We ran r2SCAN on interstitial Mg in amorphous Al2O3 (charge state +2, ground-state site in each structural model, averaged over models) (remark: a learned potential made the glass) and found that its Bader charge on the Mg atom is 1.76 e and its total spin moment of the cell is 0 μ_B. We ran r2SCAN on a single Mg interstitial in low-density amorphous SiO2 (charge state +1, ground-state site in each structural model, averaged over models) (remark: the glass is a bond-switching model) and found that its Bader charge on the Mg atom is 1.46 e and its total spin moment of the cell is 1 μ_B. We ran r2SCAN (VASP) on Mg_Ga at the (110) APB in gallium antimonide [F-43m] (in the q = -1 charge state) and found that its Q_Bader(Mg), site nearest the fault plane is 1.5 e, its closest magnesium–gallium contact at the position nearest the plane of the fault is 2.545 Å, its off-center displacement of Mg at the site closest to the fault plane is 0.13 Å, its Bader charge on Mg in the bulk-like region far from the fault is 1.5 e, its minimum Mg–Sb distance far from the fault plane is 2.740 Å and its off-center displacement of Mg far from the fault is 0.01 Å. When a Ge_Mg center in rock-salt magnesium oxide (charge 0, atom: Mg with 6 O at 2.01 to 2.11 Å, 4.3 Å from the defect) is calculated with r2SCAN, the Mg Bader charge q (ground state) is 1.67 e and the Δq_Bader(Mg) relative to the pristine bulk is 0.00 e. We ran r2SCAN on an additional Mg atom in porous low-k organosilicate (SiCOH) containing two CH3 groups for every three Si (q = +2, cell-to-cell mean) (remark: the glass is a bond-switching model) and found that its Bader net charge qB of Mg at the initial site of the migration path is 1.78 e, its total magnetization at the starting point of the migration path is 0 μ_B, its distance from Mg to its nearest atom at the start of migration is 2.04 Å and its initial-state strain energy of the glass matrix for migration is 2.35 eV. We ran r2SCAN on Mg substituting for Ti at the (001) stacking fault in titanium disilicide [Fddd] (fault vector 1/4[110], cell axes ordered b < a < c) and found that its Q_Bader(Mg), site nearest the fault plane is 1.62 e, its shortest interatomic distance from Mg at the site adjacent to the fault plane (closest site) is 2.649 Å, its Bader charge on Mg in the bulk-like region far from the fault is 1.63 e, its shortest interatomic distance to Mg at a site far from the fault is 2.627 Å and its defect relaxation volume away from the fault, in the bulk-like region is 5.4 Å³. When Mg on Al's site next to O on N's site in wurtzite AlN [P63mc] (charge 0, atom: Mg with 3 N at 2.00 to 2.03 Å and 1 O at 2.08 Å, part of the defect) is calculated with r2SCAN, the Mg Bader charge q (ground state) is 1.62 e. We ran r2SCAN on interstitial Mg in amorphous Cu50Ta50 (atom relaxed after insertion at the largest voids, unweighted mean over sites) (remark: a learned potential made the glass) and found that its Mg Bader charge in the transition state for the lowest-barrier migration hop is 1.53 e, its Bader volume of Mg at the saddle point of the lowest-barrier hop is 5.3 Å³, its magnetic moment of Mg at the easiest hop's saddle is 0.0 μ_B and its minimum Mg–neighbour separation at the saddle point of the most facile hop is 2.37 Å. When Mg adatom on free-standing graphene with a hexavacancy (one six-membered ring missing) whose 6 rim atoms are replaced by N (where the atom settles on the sheet) is calculated with r2SCAN+rVV10, the Bader charge on the Mg atom is 1.75 e and the distance of closest approach between Mg and N atoms is 2.10 Å. When a Mg atom (bonded to 4 C, and to 2 Ru of the surface) of intact adsorbed MgCp2 on clean RuAl(110) (areal coverage of 1.00 per square nanometer) is calculated with r2SCAN on r2SCAN+rVV10 geometries (remark: partly dissociated, with a bond stretched by over 18%; at best metastable, as a reacted form is lower), the ground-state q_Bader(Mg) is 1.59 e, the Bader charge of Mg with the core hole (hole charge included) is 1.51 e and the ΔN_Bader of the adsorbate (core-hole state minus ground state, overestimates charge transfer) is 1.08. We ran r2SCAN on interstitial Mg in amorphous Al2SiO5 (q = +2, cell-to-cell mean) (remark: a learned potential made the glass) and found that its Q_Bader(Mg) at the saddle point of the migration path is 1.77 e, its net spin moment at the migration saddle point is 0 μ_B, its closest-atom distance from Mg in the transition-state configuration for migration is 2.00 Å and its strain energy of the amorphous host at the migration saddle point is 4.00 eV. When magnesium interstitial migration in nickel monosilicide [Pnma] (lattice constants ordered as b < a < c) is calculated with r2SCAN, the Bader charge on Mg in the most stable configuration is 1.60 e, the magnetic moment of Mg in the lowest-energy state is 0.0 μ_B, the relaxation volume Ω_rel of the lowest-energy state is 22.4 Å³, the minimum Mg-Ni distance in the ground state is 2.38 Å and the minimum Mg-Si distance in the ground state is 2.45 Å. We ran r2SCAN on r2SCAN+rVV10 geometries on a Mg atom (in Cl3HfMgO; bonded to O, and to 4 O of the surface) of the adsorbed product of the step Mg-O-H* + HfCl4 → Mg-O-HfCl3* + HCl (earlier: MgCp2 binds at O-H and loses Cp as CpH, then H2O replaces the grafted group's Cp with OH, releasing CpH) on α-cristobalite SiO2(101) with 4.9 single silanols per nm² (coverage 0.61 per nm²) (remark: the product may have lower forms) and found that its ground-state q_Bader(Mg) is 1.70 e, its Bader charge of Mg with the core hole (hole charge included) is 2.35 e and its ΔN_Bader of the adsorbate (core-hole state minus ground state, overestimates charge transfer) is 0.23. We ran r2SCAN+rVV10 on single Mg adatom on a free-standing pristine InSe monolayer (where the atom settles on the sheet) and found that its Bader charge on the Mg atom is 1.05 e, its Hirshfeld atomic spin moment, Mg is 0.22 μ_B, its total spin moment of the cell is 0 μ_B and its distance of closest approach between Mg and Se atoms is 2.75 Å.